Task: estimate the r2SCAN result for TaMg2LiN3F (#38).
Answer: magnetic moment 0.00 Bohr magnetons per atom

Q: What does HSE06 give for SnTiO4 (#119)?
A: The calculated E_g^dir is 4.37 eV, the calculated band-gap energy (incl. SOC) is 4.01 eV, the calculated density is 5.10 g/cm^3 and the energy above the convex hull of competing phases is 74 meV/atom.

Q: What does phonons alone in r²SCAN, at 300 K give for MoNbSi4 (#123)?
A: The r2SCAN electron mean free path at 300 K is 12.7 nm.

Q: What does r2SCAN give for Na4Tl4Al6Si6O24BrF (P23)?
A: The rigidity modulus is 26 GPa and the E is 69 GPa.

Task: estimate the r²SCAN+U result for TiMn2O6 (#58).
Answer: rigidity modulus 126 GPa and E 321 GPa

Q: What does r2SCAN give for ordered Hf0.5Zr2.5N2 (#12)?
A: The incompressibility is 192 GPa.

Q: What does r²SCAN+rVV10 give for SnIn3O6 (#206)?
A: The incompressibility is 163 GPa.

Q: What does AMSET without the carriers' screening of phonons (r²SCAN's bands fitted to HSE06's, with spin-orbit coupling) give for ordered PbSn0.5Ge0.5Te2 (#8) (temperature: 600, bands: hse06, carriers: electrons, doping: 19)?
A: The n-type Seebeck coefficient S (10¹⁹ cm⁻³, 600 K, AMSET) is -251 uV/K.

Q: What does Boltzmann equation in r²SCAN+U give for NiCu2O3 (#59)?
A: The coherence fraction κ_C/κ_L at 300 K (r2SCAN+U, BTE) is 1.78 % and the mean relative phonon linewidth at 300 K (r2SCAN+U) is 1.5 %.

Q: What does r²SCAN+rVV10 give for Ta3N2 (#166)?
A: The ΔE_f is -0.98 eV per atom.

Q: What does Boltzmann equation in r²SCAN give for CuSi2O5 (#58) (temperature: 300) (remark: without scattering by spins)?
A: The r2SCAN BTE lattice thermal conductivity at 300 K, averaged over x, y and z is 5.47 W/mK, the κ_lat along the lowest-conductivity axis (T = 300 K, BTE, r²SCAN) is 1.46 W/mK and the κ_ph anisotropy ratio (max/min, 300 K, r2SCAN-BTE) is 7.57.

Task: estimate the Boltzmann equation in r²SCAN, with Nd's mass set to 247 result for BiNdTeO6 (#19) (temperature: 300, mass of: Nd, mass: 247.0).
Answer: relative coherence contribution to the lattice thermal conductivity at 300 K (BTE, r2SCAN, one element's mass changed) 18.35 %, Γ_4ph/Γ_total of heat-carrying phonons at 300 K (r2SCAN, BTE, mass of one element changed) 7.0 %, phonon mean free path at 50% cumulative lattice thermal conductivity at 300 K (BTE, r2SCAN, one element's mass changed) 37.0 nm, r2SCAN phonon thermal conductivity in the a direction at 300 K from Boltzmann transport theory with one element's mass artificially altered 1.97 W/mK, b-direction κ_ph at 300 K from the Peierls–Boltzmann equation at the r²SCAN level, with one element assigned a different atomic mass 1.83 W/mK and r²SCAN Boltzmann transport lattice thermal conductivity κ_lat along c at 300 K with an artificial mass for one element 1.91 W/mK

Task: estimate the HSE06 result for ordered In0.5Al0.5F3 (#148).
Answer: calculated E_g^dir 7.79 eV and calculated band-gap energy (incl. SOC) 7.75 eV

Task: estimate the r2SCAN result for ZnAl3ZrN5 (P21).
Answer: incompressibility 183 GPa

Q: What does Boltzmann equation in PET-MAD, on a structure that the potential relaxed and DFT didn't give for CuPtO2 (Pmmm) (temperature: 300, grain: 50)?
A: The relative coherence contribution to the lattice thermal conductivity at 300 K (BTE, machine-learned potential) is 0.24 %, the proportion of heat-carrying phonon scattering due to 4-phonon interactions at 300 K (Peierls-Boltzmann equation, machine-learning force field) is 8.5 %, the phonon mean free path at which the normalized cumulative κ_L reaches 0.5 (BTE with an MLFF, T = 300 K) is 82.5 nm, the a-axis lattice thermal conductivity at 300 K (BTE, machine-learned potential) is 67.85 W/mK, the BTE-calculated LTC along the b axis at 300 K using a machine-learning force field (MLFF) is 30.48 W/mK and the MLIP-based BTE lattice thermal conductivity along c at 300 K is 23.31 W/mK.

Q: What does r2SCAN give for Ru4Zr3Sc (#229)?
A: The ΔE_f is -0.73 eV per atom.